First-principles data

r2SCAN+rVV10 run on tetragonal (P42/nmc) ZrO2 with Ge on 12.5% of the cation sites, with the dopants filling adjacent cation planes in turn, normal to the polar phase's c axis, stress-free, Zr28Ge4O64 cell (remark: this method missed its lab check) finished: energy relative to the antipolar Pbca phase = -121.1 meV per formula unit